Calculated properties

Be3Sb2P4 (space group I-4m2) by r2SCAN+rVV10 -> theoretical least direct gap 0.64 eV